Calculated properties

orthorhombic Pb3MgS2Se2 in Pmm2, neutral vacancy on the sulfur sublattice (V_S) (next to 6 Pb), relative to the pure elements, supercell of 32 atoms; DFT-r2SCAN; E_form: 2.18 eV
rhombohedral MnTiF6 (manganese(II) hexafluorotitanate) in R-3, neutral titanium self-interstitial (Ti_i), relative to the pure elements, supercell of 32 atoms; DFT-PBEsol; E_form: 0.56 eV
hexagonal Cu6Mg6Ca in P6/mmm, neutral vacancy on the copper sublattice (V_Cu), relative to the pure elements, supercell of 39 atoms; DFT (LDA) (remark: doubtful: it includes the strain energy of another functional's geometry); E_form: 0.79 eV
tetragonal La4CaTe5 in I4/mmm, neutral vacancy on the lanthanum sublattice (V_La) (site 1 of 2), relative to the pure elements, supercell of 50 atoms; DFT-HSE06 (remark: doubtful: it includes the strain energy of another functional's geometry); E_form: 1.42 eV
Y4TeSe2 in R-3m, neutral Se vacancy, 28-atom cell, from the pure elements; r2SCAN+SOC (remark: doubtful: it includes the strain energy of another functional's geometry); E_form: 4.57 eV
trigonal AlIn2As3 in P-3m1, neutral aluminum antisite on the arsenic site (Al_As) (next to 6 In), relative to the pure elements, supercell of 24 atoms; DFT-HSE06 (remark: doubtful: it includes the strain energy of another functional's geometry); E_form: 0.87 eV
tetragonal GaCu2AuTe4 in I-42m, neutral gold self-interstitial (Au_i), relative to the pure elements, supercell of 32 atoms; DFT-PBEsol; E_form: 0.30 eV
Ti2WCu in P4/mmm, neutral Ti vacancy, 32-atom cell, from the pure elements; DFT-PBEsol; E_form: 3.32 eV
tetragonal InAg2BaSe4 in I-42m, neutral vacancy on the barium sublattice (V_Ba), relative to the pure elements, supercell of 32 atoms; DFT (LDA) (remark: doubtful: it includes the strain energy of another functional's geometry); E_form: 6.49 eV
tetragonal Ga3BaSi in I4mm, neutral vacancy on the gallium sublattice (V_Ga) (5-fold site), relative to the pure elements, supercell of 45 atoms; DFT-r2SCAN; E_form: 1.38 eV
rhombohedral Al5Ga2As2Sb5 in R3m, neutral arsenic antisite on the gallium site (As_Ga) (next to 4 Sb), relative to the pure elements, supercell of 42 atoms; DFT-PBEsol (remark: doubtful: it relaxed to a cell whose proportions differ from the given one's by over 8%); E_form: 1.45 eV
V2TiHfSe8, neutral hafnium antisite on the vanadium site (Hf_V) in a sheet, relative to the pure elements, supercell of 36 atoms; DFT-HSE06 (remark: doubtful: it includes the strain energy of another functional's geometry); E_form: -1.40 eV